Simulation summary

According to r2SCAN on PBEsol geometries, phosphorus atoms randomly occupying silicon lattice sites in cobalt monosilicide (CoSi) (P213) (12.0 defects per 100 lattice sites, i.e. 24% of the Si sublattice) has a density of states at the Fermi level of 0.50 states/(eV atom).